{"compound": "Cs3RbBr4", "space_group": "Cmmm", "method": "r²SCAN", "volume [Å³/atom]": 47}
{"compound": "NbVNi2", "space_group": "Imma", "method": "MS-PBEl", "density of states within about 0.4 eV of the Fermi level [states/eV per atom]": 0.811, "energy of mixing from NbNi and VNi in the P4/nmm structure [meV/atom]": 35.72}
{"compound": "LaPtNiSi", "space_group": "R3m", "method": "GGA-PBEsol", "formation energy [eV/atom]": -0.9}
{"compound": "Mg2LiAg", "space_group": "Fm-3m", "system": "on the lattice of Mg2PtAg", "method": "WC+SOC", "calculated band gap [eV]": 0.0}
{"compound": "BeGePAs", "space_group": "I212121", "method": "HSE03", "electron effective mass [m_e]": 0.33}
{"compound": "Hf5Pt3", "space_group": "P-4m2", "method": "r²SCAN", "lowest optical phonon at the zone centre (negative if imaginary) [cm⁻¹]": 61.67}
{"compound": "BeZnBr4", "space_group": "I222", "method": "r2SCAN+D3(BJ)", "electron effective mass [m_e]": 0.44}
{"compound": "Ag2AsGaO4", "space_group": "P-3m1", "system": "on the lattice of Ag2InGaO4", "method": "MS-B86bl", "calculated smallest direct gap [eV]": 1.711}
{"compound": "Pd2InGa", "space_group": "Fm-3m", "method": "rev-vdW-DF2", "calculated band gap [eV]": 0.0}
{"compound": "Ti2CoGa", "space_group": "F-43m", "method": "SevenNet-l3i5 (machine-learned potential)", "volume [Å³/atom]": 14}
{"compound": "Co2RuSi2", "space_group": "I4/mmm", "method": "GGA-PBEsol", "remark": "without LO-TO splitting", "highest zone-center phonon [cm-1]": 531}
{"compound": "NbNi8", "space_group": "I4/mmm", "method": "r²SCAN", "density [g/cm³]": 9.294, "mean distance to the nearest neighbour [Å]": 2.466, "lattice constant a [Å]": 7.530, "lattice constant c [Å]": 3.545, "mean distance from the Nb site to its 12 nearest neighbours [Å]": 2.534}